Simulation summary

We ran DFT (r2SCAN) on Hg2Mg2S3Se (Pmm2, #25) (remark: without LO-TO splitting) and found that its ω_max(Γ) is 360 cm⁻¹. We ran HSE03 on PbMg5Se6 (C2/m) and found that its CBM effective mass is 0.39 m0. When ZnInAlTe4 (I-4, #82) is calculated with DFT (PBEsol), the mean atomic volume is 32 A^3/atom. When Rb2Na2ZrS3Se (P1) is calculated with DFT (r2SCAN), the mean atomic volume is 36 A^3/atom. When TaIrNi (Imm2) is calculated with hybrid DFT (HSE06), the lowest zone-center optical phonon frequency (negative if imaginary) is 137.6 cm⁻¹. When Zr4InC2S (P-6m2, #187) is calculated with DFT (r2SCAN), the unit-cell parameter a is 3.396 Å, the lattice constant c is 13.59 Å, the theoretical density is 6.554 g/cm3 and the average nearest-neighbor distance is 2.468 Å. When Al4N3P (P3m1) (at 9 GPa) is calculated with DFT (LDA), the DOS within ~0.2 eV of EF is 0.115 states/eV per atom. We ran PET-OMAD-S+D3(BJ) (machine-learned potential) on Ag2HfBr2Cl4 (C2/m, #12) and found that its arithmetic mean of the Voigt and Reuss shear moduli is 8.56 GPa, its Hill Young's modulus EH is 22.88 GPa, its max. Γ phonon freq. (computed cell) is 303.7 cm⁻¹, its mixing enthalpy with respect to P-31m Ag2HfCl6 and P-31m Ag2HfBr6 is -3.742 meV per atom and its Voigt-Reuss-Hill Poisson ratio ν_VRH is 0.336.